As_S point defect in suspended monolayer 1T-HfS<sub>2</sub> by r²SCAN+rVV10 (remark: a lower bound, as the guest's own compounds aren't counted; not checked against measurements) → neutral defect formation energy under Hf-rich conditions, with μ_As referenced to solid As 0.59 eV, neutral defect formation energy under S-rich conditions, with μ_As referenced to solid As 3.19 eV
single Rh adatom on a pseudomorphic Rh overlayer one atomic layer thick on Ru(0001) by transition-state theory on RPBE with r²SCAN+rVV10's prefactor (remark: not checked against measurements; the added element's arrangement is assumed; only a scale, as the barrier is under 3 kT) → jump rate per path along the easiest diffusion direction at 400 °C 1.4e+11 s⁻¹
alpha-quartz SiO2 (space group P3221), interstitial N, charge -2, spin 1/2, about C1 symmetry, nucleus: N with 2 Si at 1.73 to 1.76 Å, part of the defect and with the most spin by r²SCAN on HSE06 geometries (remark: this charge is never the stable one; in a test radical the isotropic part was over 25% off the all-electron value) → isotropic hyperfine parameter A<sub>iso</sub> of ¹⁴N 39.9 MHz, b(¹⁴N) in A∥ = a + 2b 34.8 MHz
CH<sub>3</sub>N(CH<sub>3</sub>)CH<sub>2</sub>CHN(CH<sub>3</sub>)CH<sub>3</sub>* → CH<sub>3</sub>N(CH<sub>3</sub>)CHCHN(CH<sub>3</sub>)CH<sub>3</sub>* + H* on Co(0001) by RPBE//rev-vdW-DF2 → energy barrier for the surface reaction from the adsorbed initial state 0.62 eV
exchange reaction In(CH<sub>3</sub>)<sub>3</sub>(g) + BCl<sub>3</sub>(g) → In(CH<sub>3</sub>)<sub>2</sub>Cl(g) + BCl<sub>2</sub>CH<sub>3</sub>(g) by CCSD(T)//ωB97X-D3(BJ) (remark: not checked against measurements) → ΔH<sub>rxn</sub> at 298 K -100.9 kJ mol⁻¹
MoSi2 (space group I4/mmm), Fe on Mo's site by RPBE (remark: not checked against measurements) → E<sub>f</sub> − E<sub>f</sub>,min for Fe sites, Mo-rich limit bounded by zero native defect formation energy 2.88 eV, E<sub>f</sub> − E<sub>f</sub>,min for Fe sites, Si-rich limit bounded by zero native defect formation energy 0.00 eV, relative formation energy of Fe (most stable site = 0) at chemical potentials midway between the two limits 0.00 eV
t-ZrO<sub>2</sub>:Ba (P42/nmc) with 3.12% Ba on the cation sublattice and 1.56% charge-compensating V_O on the O sublattice, relaxed lattice parameters and positions (zero stress), one Zr<sub>31</sub>BaO<sub>63</sub> SQS, no configurational averaging by PBEsol (remark: not checked against measurements) → short lattice constant of the pseudocubic cell 5.095 angstrom, middle pseudocubic lattice parameter 5.095 angstrom, longest pseudocubic lattice parameter 5.195 angstrom
amorphous Ga-Zn oxide (Ga:Zn = 5:1), Ga atom (neighbours O at 1.83, 1.85 and 1.95 Å; nearest metal Ga at 3.02 Å; 1.55 Å from the defect) with the most spin in its sphere at an O vacancy (charge +1; the missing O was bonded to 3 Ga and 1 Zn; nearest metals Ga at 1.6 Å, Zn at 2.2 Å, Ga at 2.5 Å, Ga at 2.5 Å and Ga at 3.2 Å) by HSE06 on r²SCAN geometries (remark: not checked against measurements; a learned potential made the glass; this method's Ga and In couplings were 30 to 70% too small in two measured radicals; the isotropic part lacks core polarization; this form is never the stable one in HSE06) → isotropic hyperfine coupling a<sub>iso</sub> of gallium-69 3457 MHz, ⁶⁹Ga hyperfine tensor eigenvalue closest to zero 3376 MHz, intermediate-magnitude principal value of the ⁶⁹Ga hyperfine tensor 3377 MHz, principal ⁶⁹Ga hyperfine coupling constant of largest magnitude 3617 MHz